Computed values

Formula, Space group, System, Functional, Remark, Result
amorphous In-Ga-O with In:Ga = 1:2, -, "In atom (bonded to 5 O; 3.16 Å from the defect) at interstitial H (charge -1; as H on metal; nearest metals Ga at 1.6 Å, Ga at 1.8 Å, Ga at 2.9 Å, Ga at 3.1 Å and In at 3.2 Å)", r2SCAN, "such values missed their lab check, which had only other elements; a learned potential made the glass; usually not the lowest form at this charge; includes a lasting rearrangement of the glass", ¹¹⁵In NMR quadrupolar coupling parameter C_Q -226 MHz; electric-field-gradient (EFG) asymmetry η 0.69
a Si dangling bond (backed by three O) near the interface of SiO2 on Si0.5Ge0.5(001) strained to Si, -, "3.6 Å into the amorphous SiO2 from interface 2, total charge 0, reaction: Si-Cl + H2O → Si-OH + HCl", r2SCAN+rVV10, one path at one site in one model; not checked against measurements, transition-state energy E_TS referenced to the isolated neutral passivated dangling bond and H2O(g) 0.79 eV; final-state energy E_FS measured from the neutral passivated site and gas-phase H2O at infinite separation -0.52 eV
InN (P63mc) with Sn on 6.25% of the In sites (2.0×10²¹ cm⁻³), -, "periodic array of neutral dopants, at the undoped r2SCAN lattice, no spin-orbit coupling", HSE06 on r2SCAN geometries, not checked against measurements, "scattering potential of the dopant for conduction electrons (product of cell volume and r.m.s. matrix element, wave vector change 0.55 Å⁻¹, 1.44 eV from the band edge) 49 eV Å³"
the reaction Mo((CH3)3CN)2(N(CH3)2)2(g) + 2 SiH4(g) → MoSi2(s) + (CH3)3CNH2(g) + CH3C(CH2)CH3(g) + 2 CH3NCH2(g) + 9/2 H2(g) + 1/2 N2(g), -, -, ωB97M-V with measured sublimation enthalpies and rev-vdW-DF2's formation energy of the solid, this method missed its lab check, reaction enthalpy ΔH at T = 298 K -1.28 eV
α-aluminum(III) oxide, R-3c, "defect pair of a C dopant on an Al site and a Ga dopant on an Al site, charge +2, spin 1/2, about C1 symmetry, nucleus: O with 4 Al at 1.88 to 2.04 Å, 2.43 Å from the atom with the most spin", r2SCAN on HSE06 geometries, -, C_Q(¹⁷O) -1.43 MHz; spin density integrated over the atom's Voronoi cell 0.187 electrons
a-In2O3, -, "In atom (bonded to 6 O; to 5 O without the defect; 3.72 Å from the defect) at interstitial H (charge -1; as H on metal; nearest metals In at 1.9 Å, In at 2.0 Å, In at 2.8 Å, In at 3.0 Å and In at 3.3 Å)", r2SCAN, "such values missed their lab check, which had only other elements; a learned potential made the glass; usually not the lowest form at this charge", ¹¹⁵In NMR quadrupolar coupling parameter C_Q 177 MHz; electric-field-gradient (EFG) asymmetry η 0.74
interstitial C near the nitrided SiO2/4H-SiC(11-20) interface, -, "0.9 Å into the 4H-SiC from interface 2, bonded to 1 O at charge +2, bonded to 1 N + 3 Si at charge -2", HSE06, one site in one model; its depth differs with its charge, "M_tot (spin) for charge state +2 0.00 Bohr magnetons; nearest-neighbor distance of the C atom, to O, charge state +2 1.142 Å; intrinsic atomic orbital charge, C atom, q = +2 0.44 e"
hexagonal lanthanum sesquioxide, -, "Sn dopant on a La site, spin-polarized, total moment 1 μB at charge state 0 and 0 μB at charge state -1", r2SCAN, one charge is never the lowest (negative U); such energies were too low in their lab check, "vertical optical emission energy, conduction band to defect, charge 0 before capture 1.05 eV; vertical photoionisation energy for electron release from charge state -1 3.31 eV"
"hydroxylated monoclinic HfO2(-111), with 2.3 terminal OH and 2.3 bridging OH per nm²", -, "reaction O-H* + ZrBr4 → O-ZrBr3* + HBr (first ligand exchange), 1.31 nm² cell", r2SCAN+rVV10, not checked against measurements; other bonds change too, "ΔE from infinitely separated reactants to infinitely separated products -1.22 eV; reaction energy ΔE_r before product desorption, referenced to the separated reactants -1.89 eV; E_des of the gas-phase product 0.66 eV"
amorphous In-Ga-Zn oxide (In:Ga:Zn = 1:3:6), -, "Ga atom (bonded to 4 O; to 5 O without the defect; 2.27 Å from the defect) at an O vacancy (charge +2; the missing O was bonded to 1 Ga and 3 Zn; nearest metals Zn at 2.2 Å, Ga at 2.3 Å, Zn at 2.5 Å, Zn at 2.6 Å and Ga at 3.1 Å)", HSE06 on r2SCAN geometries, such values missed their lab check; a learned potential made the glass; includes a lasting rearrangement of the glass, quadrupole interaction constant C_Q of the ⁷¹Ga nucleus 17.8 MHz
amorphous In-Zn-O with In:Zn = 1:1, -, "O atom (bonded to 2 In and 1 Zn; to 3 In and 1 Zn without the defect; 2.92 Å from the defect) at an O vacancy holding two H (charge +2; as one H on metal and a hydroxyl; the missing O was bonded to 3 In; nearest metals In at 1.9 Å, In at 2.3 Å, In at 2.7 Å, Zn at 3.3 Å and Zn at 3.4 Å)", r2SCAN, "not checked against measurements; a learned potential made the glass; includes a lasting rearrangement of the glass; without the cell's charged background, about 0.2 eV higher per unit of positive charge; with the core hole its sign may differ", "initial-state O 1s core-level shift (CLS) from the mean O binding energy in the defect-free film -0.16 eV; O 1s binding energy shift in the initial-state approximation, relative to the same atom without the defect -0.62 eV"
bare Cu(110), -, "ordered monolayer of the thiol C10H5F17S (R-SH → RS* + ½ H2, R = 1H,1H,2H,2H-perfluorodecyl), 2.79 molecules per nm², 1 per cell", optB88-vdW on rev-vdW-DF2 geometries, this kind of calculation missed its lab check; without the metal adatoms that real thiolates bind; such changes were mostly too negative; noisy by about 0.05 eV; a thicker slab binds a little more weakly, work function change upon coating 0.28 eV
adlayer of HfCp on Si-terminated HfSi(210) (axes b < c < a), -, supercell area of 2.14 nm², RPBE//rev-vdW-DF2, not checked against measurements, "mean reaction energy per adsorbate for forming the adlayer from Hf(s), CH4(g) and H2(g), at 0.5 nm⁻² 5.69 eV; mean reaction energy per adsorbate for forming the adlayer from Hf(s), CH4(g) and H2(g), at 3.3 nm⁻² 5.84 eV; mean reaction energy per adsorbate for forming the adlayer from Hf(s), CH4(g) and H2(g), at 3.7 nm⁻² 5.87 eV; mean reaction energy per adsorbate for forming the adlayer from Hf(s), CH4(g) and H2(g), at 4.2 nm⁻² 6.17 eV; mean reaction energy per adsorbate for forming the adlayer from Hf(s), CH4(g) and H2(g), at 4.7 nm⁻² 6.37 eV"
elementary step H2* → 2H* on Ru(0001) in the presence of 2.9 PF3* per nm², -, supercell area of 1.02 nm², harmonic transition-state theory on optB88-vdW//rev-vdW-DF2, the same calculation in rev-vdW-DF2 missed its lab check on clean surfaces' barriers, "log₁₀(k_−1/s⁻¹), reverse step, per site with θ = 1 for each reacting adsorbate, T = 300 °C 8.5; decadic logarithm of the reactive sticking coefficient at 300 °C in the absence of blocking by the layer 0.0"
nitrogen vacancy with added hydrogen near the interface of pseudomorphic Al0.25Ga0.75N on GaN(0001), -, "1.0 Å into the Al0.25Ga0.75N from interface 1, the Ga face, (0001), of GaN against Al0.25Ga0.75N", HISS, one site in one model; the passivant doesn't stay bonded at the defect; the same calculation in HSE06 missed its lab check, energy of the +2/0 transition level relative to the valence-band edge of GaN 2.82 eV
β-Ga2O3, C2/m, "Sr on Ga's site, on the Ga site with 6 O neighbours at a mean 2.00 Å, net spin 2 μB at charge +1 and 1 μB at charge 0, in a metastable form at charge 0", DD-r2SCAN, the same atoms are lower as another defect, configuration-coordinate difference ΔQ between the q = +1 and q = 0 equilibrium geometries 2.87 amu^½ Å; ΔR_max between charge states +1 and 0 0.22 Å
"H-loss step SiH3N(CH3)2* → SiH2N(CH3)2* + H* on the ScSi(010) slab (Sc/Si-terminated, bulk cell edges c < a < b)", -, -, optB88-vdW//rev-vdW-DF2, "the same calculation in rev-vdW-DF2 missed its lab check; no saddle, as the path falls straight to the products", "E_max(proposed path) − E(adsorbed reactant) 0.02 eV; highest energy on the proposed pathway, relative to the vapor-phase reactant -1.71 eV"
"vacancy-compensated Be-doped Pca2₁ ZrO2, Be on 3.12% of cation sites and vacancies on 1.56% of O sites", -, "(001) film, -2% biaxial strain, Zr31BeO63 SQS cell, homogeneous polarization switching with polar and spacer layers interchanged", r2SCAN+rVV10, this method missed its lab check; real films switch at far lower fields, "forward intrinsic coercive field (maximum-slope estimate from the switching path) 7.3 MV/cm; intrinsic coercive field from the maximum slope of the switching path, backward 8.3 MV/cm"
Si monovacancy near the interface between Si2N2O and Si(001), -, "d = 3.5 Å into Si from interface 2, 4 bonded Si neighbours", r2SCAN, one site in one model; a nearby site is lower; a lower state of another sort isn't counted; includes a wider rearrangement of the stack; its rebonding leaves an atom further out short of a bond; not converged with the cell's size; the same calculation in HSE06 missed its lab check, "effective correlation energy U (negative for negative-U behavior), charge state +1 0.94 eV"
gas-phase dissociative ionization e⁻ + Ni(Me-amd)2 → Ni(Me-amd) + Me-amd⁺ (rearranged) + 2 e⁻, -, "Me-amd: N,N'-dimethylacetamidinato", r2SCAN-D4//ωB97X-D3(BJ), not checked against measurements, 0 K thermochemical threshold energy 12.11 eV
antipolar Pbca Hf0.5Zr0.5O2 (001) slab in vacuum (6 cation layers), -, "indexed with a = 10.0 Å, b = 5.2 Å, c = 5.1 Å, alternating Hf/Zr planes, +3% in-plane biaxial strain, unpassivated", r2SCAN+rVV10, not checked against measurements; it may have no barrier to the lower form; only metastable, average bond length of 2-fold coordinated O at the surface with the higher vacuum level 1.97 Å; mean atoms-in-molecules (AIM) charge per O atom bonded to 2 cations at the face whose vacuum level lies higher -1.22 e; average bond length of 3-fold coordinated O at the surface with the higher vacuum level 2.12 Å; mean atoms-in-molecules (AIM) charge per O atom bonded to 3 cations at the face whose vacuum level lies higher -1.32 e; average bond length of 4-fold coordinated O at the surface with the higher vacuum level 2.28 Å; mean atoms-in-molecules (AIM) charge per O atom bonded to 4 cations at the face whose vacuum level lies higher -1.39 e
(101) surface of α-cristobalite SiO2 with 4.9 Q³ silanols/nm², -, "band of the Mg-O stretch of OH2 bonded to Mg (one mode per cell) at the reacting site before the step Mg-O-H* + HfCl4 → Mg-O-HfCl3* + HCl (earlier: MgCp2 binds at O-H and loses Cp as CpH, then H2O replaces the grafted group's Cp with OH, releasing CpH), 1.6 nm² surface cell", PBEsol, "not checked against measurements; other bonds also changed, which the equation doesn't show; less sure, as it couples to atoms that were held; rough, from few k-points", in-plane IR intensity per cell (x + y) 2.1 km/mol
titanium monoaluminide (TiAl), P4/mmm, "diffusion of interstitial Ar, fastest in-plane direction within (001), 1 bar Ar, dilute limit, no compound formation", r2SCAN+rVV10 + harmonic transition-state theory on rescaled r2SCAN geometries and vibrations, "not checked against measurements; run without spin, though r2SCAN would give the crystal moments; reaching this path from the most stable site may cost more", log₁₀ of the permeability Φ (atoms m⁻¹ s⁻¹) at 100 °C -114.1; log₁₀ of the permeability Φ (atoms m⁻¹ s⁻¹) at 400 °C -56.3; log₁₀ of the permeability Φ (atoms m⁻¹ s⁻¹) at 800 °C -29.4
F-43m InSb containing 4.5×10²⁰ cm⁻³ of Zn_In defects (3.12% of In sites), -, "regular array of uncharged dopant atoms, r2SCAN+rVV10-optimized cell of the undoped host, spin-orbit effects omitted", TASK on r2SCAN geometries, not checked against measurements, "energy shift of the top of the valence band on doping, with the cores of the host atoms lined up 0.049 eV; spectral weight retained by the valence band edge 99 %; Zn contribution to the valence band maximum 0.9 %; dopant-induced CB edge shift (host-core reference) 0.053 eV; Bloch spectral weight of the CB edge 100 %; Zn share of the CB edge 1.3 %"
interstitial H in amorphous In-Ga-Zn oxide (In:Ga:Zn = 5:1:3), -, 168-atom sample no. 1, HSE06 (relaxed in HSE06) + transition-state theory with r2SCAN prefactors, "a learned potential made the glass; the activation energy is too high, to judge by measurements", "log10 of the diffusion prefactor in cm²/s (charge +1, 100 to 400 °C) -1.3"
vacant P site near the interface of pseudomorphic In0.5Ga0.5P on GaAs(001), -, "6.3 Å into the In0.5Ga0.5P from interface 1, at a site bonded to 2 Ga + 2 In, Fermi level at the VBM of GaAs, against black P", r2SCAN, one site in one model; not checked against measurements, E_f (q = +1) 2.31 eV; E_f (q = 0) 2.88 eV; E_f (q = -1) 3.48 eV; E_f (q = -2) 4.51 eV
diamond cubic elemental silicon, -, "defect pair of substitutional C and substitutional C, spin-polarized, total moment 0 μB at charge state 0 and 1 μB at charge state -1", HISS + one-dimensional multiphonon theory with HSE06 coupling, "the spin is unsure; may be a broken-symmetry spin state; the pair isn't bound at some charges; from an extrapolated curve; other routes probably dominate; such values missed their lab check badly, and real capture can be far faster", hole capture cross section by direct multiphonon emission at 300 K for the defect in charge state -1 5e-20 cm²
the reactant complex of the gas-phase protolysis WH2Cp2 + H2O2 → WH(OOH)Cp2 + H2, -, singlet, PBE0-D3(BJ)//ωB97X-D3(BJ), not checked against measurements, enthalpy relative to the separated reactants at 298 K -34.8 kJ/mol
wet-chemical oxidation of the Ge-Ge bond in a Ge(OH)F2-GeH3 cluster representing germanium by aqueous PAA (peracetic acid), -, "3 more waters included explicitly, 1 mol dm⁻³ etchant, oxidation proceeds stepwise", r2SCAN-D4/SMD//B3LYP-D4, "this method missed its lab check; the change with temperature is unreliable; B3LYP-D4 and ωB97M-V disagree, so the saddle may be misplaced; ωB97M-V's barriers for Ge and SiGe are far above those from measured etch rates", common logarithm of the transition-state theory (TST) rate per bond per second in 1 molar etchant at 80 °C 3.1
platinum dialuminide (PtAl2), Fm-3m, "vacancy-mediated migration of K, Al sublattice, paired with V_Al, rich limits at the elemental references or the onset of spontaneous vacancy formation, other compounds not considered", RPBE on r2SCAN geometries, the same calculation in r2SCAN missed its lab check; diffusion in real samples may be far faster, diffusion activation energy at the equilibrium vacancy concentration under Pt-rich conditions 0.81 eV; diffusion activation energy at the equilibrium vacancy concentration under Al-rich conditions 2.13 eV
β-Si3N4(0001) surface with 6.0 NH2 groups and 6.0 NH groups per nm², -, "etch step (*N)SiF3 + H2S(g) → *NH + SiF3(SH)(g) (H2S breaking the last Si-N back bond; once the site has reacted with 2 HF; the site also has a dative bond), cell area 1.50 nm²", r2SCAN+rVV10, other bonds change too; the reference surface relaxed to a lower form, length of the newly formed N–H bond in the product 1.01 Å
second transition state of Ge-O bond rupture in the wet etching of SiGe by aqueous HF2⁻ (cluster model GeH(SiH3)2-OH), -, "3 further explicit waters, etchant at 1 mol/L, associative path; at this point: 2 H transfers", B3LYP-D4/C-PCM, -, Ge–O(leaving group) distance 2.035 Å; abs(ν_imag) 821 cm-1